compound & space group & method & shifted charge neutrality level (CNL) relative to the CBM [eV] \\
\hline
tetragonal ordered Ba3Sb0.5P1.5 & I-42d & derived from HSE06 and from an estimate of the branch point (r2SCAN+rVV10) & 0.071 \\
InAl3P4 & P-43m & derived from HSE06 and from an estimate of the branch point (r2SCAN+rVV10) & -1.316 \\
tetragonal Zn4BeS5 & I-4m2 & derived from HSE06 and from an estimate of the branch point (r2SCAN) & -1.895 \\
monoclinic Ba3Sn2S7 & P21/c & derived from HSE06 and from an estimate of the branch point (r2SCAN+rVV10) & -1.492 \\
Mg2ZnS3 & Cc & derived from HSE06 and from an estimate of the branch point (r2SCAN+rVV10) & -1.709 \\
rhombohedral ordered Sn0.125Ge0.875Te & R3m & derived from HSE06 and from an estimate of the branch point (r2SCAN+rVV10) & -0.95 \\
monoclinic In5P3S3 & Cm & derived from HSE06 and from an estimate of the branch point (r2SCAN+rVV10) & -0.86 \\
tetragonal ordered Mg0.25Zn0.75Se & I-42m & derived from HSE06 and from an estimate of the branch point (r2SCAN) & -0.924 \\